Calculated properties

Sr4RhI3 (P2/c) / r²SCAN+rVV10 / ρλ product along the least favorable axis 133 ×10⁻¹⁶ Ω m²
V₁₂PdSi₃ (Pmmm) / r2SCAN / ρλ product along the least favorable axis 19.3 ×10⁻¹⁶ Ω m²